| formula | symmetry | case | method | remark | result |
|---|---|---|---|---|---|
| the second intermediate in the aqueous cleavage of the Si-O bond of Si(OSiH3)F2-OSiH3 (a cluster model of SiO2) by HF with H3O⁺ | - | 3 further explicit waters, etchant at 1 mol/L, its parts already together, associative path; at this point: adduct | B3LYP-D4/C-PCM | - | Si-O bond distance (bond to the leaving group) 1.842 angstrom |
| monoclinic HfO2 | P21/c | vacancy of Hf, charge +1, spin 1/2, about C1 symmetry, nucleus: Hf with 7 O at 2.03 to 2.19 Å, 2.18 Å from the atom with the most spin | PBEsol on HSE06 geometries | a lower, rearranged state exists; the state is in doubt | integrated spin magnetization in the atom's Voronoi volume -0.009 electrons |